Calculated properties

Formula	Case	Functional	Remark	Co 2p3/2 core-level binding energy (CLBE, Fermi-level reference, aligned to one measured peak) [eV]
bare Co(0001)	surface Co atom (bonded to H and 9 Co, and to C of the adsorbate; level with the adsorbate-free surface's top heavy atom; one of 2 alike) beside intact adsorbed (benzene)(1,3-cyclohexadiene)ruthenium, coverage 1.19 per nm²	RPBE ΔSCF on r²SCAN+rVV10 geometries	its lab check passed, but had no case like this; partly dissociated, with a bond stretched by over 18%; its calibration, in a metal, may not carry over; about the mean of a spin-split line	778.19